DFT results

r2SCAN meta-GGA run on LiCu2BiS4 (space group I-42m), (001)-plane biaxial strain: -0.75% finished: density of electronic states g(E) within roughly 0.2 eV on either side of the Fermi level = 0.429 states/eV per atom, energy difference ΔE with respect to the unstrained lattice = 0.401 meV/atom, mean in-plane stress σ∥ (positive = tensile) = -0.389 GPa
MS-PBEl run on Rb2WOCl5 (space group I4mm), [001] axis strained uniaxially by +0.75% finished: density of electronic states g(E) within roughly 0.2 eV on either side of the Fermi level = 0.455 states/eV per atom